First-principles data

crystal  symmetry  system  method  result
GaAl3O6  R3  +1.5% biaxial strain in the (11-20) plane  PBEsol  mean electron mass 0.36 electron masses
ordered ZnS0.5Se0.5  Cm  -  PBEsol  energy of formation -0.73 eV per atom
Pd4SrBaAs4  C2/m  -  PBEsol  density of states within about 0.2 eV of the Fermi level 0.442 states/eV per atom
ordered Cd0.5Zn0.5Se  P3m1  uniaxial [0001] strain of +1.5%, laterally clamped  PBEsol  mean electron mass 0.06 electron masses